First-principles data

skutterudite rhodium triarsenide was studied in r2SCAN+rVV10, where its calculated density equals 7.16 g/cm3, its energy relative to competing phases equals -61 meV per atom, its cohesive energy (E_coh) equals 4.25 eV atom⁻¹ and its DOS at EF equals 0.01 per eV per atom. Experimentally, it has a density of 7.21 g/cm³ (skutterudite, 298 K, X-ray density). Within r2SCAN, ZrFe3 (space group P3m1) is found to have a calculated density of 7.51 g/cm3, an energy relative to competing phases of 18 meV per atom, a cohesive energy (E_coh) of 5.06 eV atom⁻¹ and a DOS at EF of 0.46 per eV per atom.